Ir thermal ALD process IrCl(CO)$_{3}$/O$_{2}$/NH$_{3}$ on Ir(111) (doses: 10 Pa for 2 s then 100 Pa for 10 s then 100 Pa for 10 s, with 5 s purges) was studied in a mean-field microkinetic model on rev-vdW-DF2 (worse than guessing on published processes) (remark: this model missed its lab check; the model has no sink for the precursor's carbon, so any that stays limits growth; by-products leave only because the model's crowding weakens their binding; self-limited growth), where its net Ir loading per cycle at T = 200 °C equals 3.0 atoms/nm².